Computed values

compound & space group & system & method & remark & net unpaired spin inside the atomic Voronoi polyhedron [electrons] \\
\hline
diamond cubic elemental silicon & #227 & substitutional Mg, charge +1, spin 3/2, about Td symmetry, nucleus: Si with 3 Si at 2.33 Å and 1 Mg at 2.59 Å, 2.59 Å from the atom with the most spin, mean of 4 alike & PBEsol on HSE06 geometries & a mean over unlike nuclei or directions & 0.230 \\